Calculated properties

K₅NBr₂ (space group P4/mmm, No. 123) / revPBE / E_f: -0.7 eV/atom